Ru₃RhAl₄ intermetallic (Im3̄m, #229), point defect Ni_Rh, 1 in every 4 substituted; r²SCAN+rVV10; substitution energy 0.8 eV
Cs2SnF6 (P-3m1), (11-20) surface, 6.3 Å film; PBEsol; mean nearest-neighbour distance 2.169 angstrom; z_max − z_min of the slab's atomic positions 5.310 angstrom; shortest interatomic distance d_min 1.948 angstrom